Task: estimate the DFT-HSE06 result for a hafnium atom occupying a gallium lattice site paired with a lithium atom occupying a gallium lattice site in monoclinic gallium(III) oxide (charge +1, spin 1, on the Ga site with 4 O at a mean 1.84 Å and the Ga site with 6 O at a mean 2.00 Å, about C1 symmetry, nucleus: Ga with 4 O at 1.82 to 1.89 Å, 3.55 Å from the atom with the most spin) (remark: the isotropic part lacks core polarization).
Answer: gallium-69 contact hyperfine constant -40.5 MHz and ⁶⁹Ga anisotropic hyperfine parameter b (A∥ = a + 2b) 0.68 MHz

Q: What does DD-PBE0 on HSE06 geometries give for Mn on Ga's site next to a vacancy of Ga in wurtzite GaN (space group P63mc) (charge -2, spin 3/2, about Cs symmetry, nucleus: Ga with 4 N at 1.94 to 1.95 Å, 3.2 Å from the atom with the most spin, mean of 2 alike, the higher in isotropic coupling's size of 2 such) (remark: may be spin-contaminated; the isotropic part lacks core polarization)?
A: The gallium-69 contact hyperfine constant is 17.2 MHz and the ⁶⁹Ga anisotropic hyperfine parameter b (A∥ = a + 2b) is 1.39 MHz.

Q: What does DD-PBE0 on HSE06 geometries give for a tellurium atom occupying an arsenic lattice site paired with a missing gallium atom in cubic gallium(III) arsenide (charge 0, spin 1, about C3v symmetry, nucleus: Ga with 4 As at 2.44 to 2.47 Å, 2.44 Å from the atom with the most spin, mean of 3 alike) (remark: the ground state is unsure; probably depends on the cell's size; the isotropic part lacks core polarization)?
A: The gallium-69 contact hyperfine constant is -15.7 MHz and the ⁶⁹Ga anisotropic hyperfine parameter b (A∥ = a + 2b) is 1.06 MHz.